Simulation summary

At the r2SCAN+U level, SrMnO₂I (space group Cmcm) shows a volume of 21.6 A^3/atom.